Calculated properties

TiIn<sub>4</sub>Se<sub>2</sub>S<sub>6</sub> (R3m); r2SCAN+rVV10; ρ: 4.64 g cm⁻³; decomposition energy (negative if stable): 44 meV per atom; E<sub>coh</sub>: 3.90 eV per atom
Pd<sub>9</sub>As<sub>8</sub> (1 0 0) surface (Fm-3m); r2SCAN+rVV10; surface formation energy: 1.09 J/m2